Computed values

[r2SCAN+rVV10] CaF2(111), top Ca atom (originally bonded to 7 F) carrying 1 CH3 (the surface has 1 F fewer), 1.52 nm² cell: QTAIM charge of the Ca atom = 1.68 e, combined Bader charge of the ligands = -0.78 e, outward atomic displacement of Ca = 0.00 angstrom, shortest bond length between the Ca atom and the surface = 2.34 angstrom, residual coordination number of the Ca atom to the surface = 6